DFT results

HSE06 hybrid DFT gives Ti2NiSi (P4/mmm) a formation energy of -0.50 eV/atom. MACE-MPA-0+D3(BJ) (machine-learned potential) predicts that orthorhombic MgCa3O4 (No. 65) (+0.8% strain applied along the [001] axis) has a volume of 12.7 Å³/atom.